| crystal | symmetry | functional | remark | σ_abs at the first F K-edge XAS peak (BSE) [Mb] |
|---|---|---|---|---|
| ZnSb2F8 | C2/m | the Bethe-Salpeter equation for an X-ray absorption spectrum (on r²SCAN's bands) | at one of F's 3 sites | 1.65 |
| MgGa2H2F6 | P-3m1 | the Bethe-Salpeter equation for an X-ray absorption spectrum (on r²SCAN's bands) | - | 1.08 |